DFT results

We ran HSE06 hybrid DFT on BeSe2 (#58) (at 6 GPa) and found that its computed band gap is 0.80 eV.

We ran sX-LDA on MgCdZn2O4 (I-4m2) and found that its computed smallest direct gap is 3.422 eV.

We ran optB88-vdW on a sheet of ordered W0.5Mo0.5S1.5Te0.5 (remark: doubtful) and found that its ionization energy is 6.07 eV.

We ran r2SCAN meta-GGA on ordered Hf1.5Ti0.5TaN3 (#156) and found that its computed band gap is 0.00 eV.

We ran HSE06 hybrid DFT on Ti3Ru2Al (#123) and found that its formation energy is -0.75 eV/atom.

We ran GGA-PBEsol on Nb2Rh3 (#71) and found that its formation energy is -0.42 eV/atom.

We ran GGA-PBEsol on C15 ZrFe2 (#227) (-1% biaxial strain in the (001) plane) and found that its density is 8.218 g/cm³, its mean distance to the nearest neighbour is 2.563 Å, its shortest distance from Fe to its first shell of neighbours is 2.421 Å, its longest distance from Fe to its first shell of neighbours is 2.447 Å and its strain normal to the (001) plane is 1.081 %. In experiments on unstrained ZrFe2 (Fd-3m), the density is 7.7 g/cm³.

When ordered PbGe0.25Si1.75 (#156) (at 4 GPa) is calculated with MACE-MPA-0 (machine-learned potential) (remark: doubtful: it relaxed to a cell whose proportions differ from the given one's by over 8%), the volume is 24.9 Å³/atom.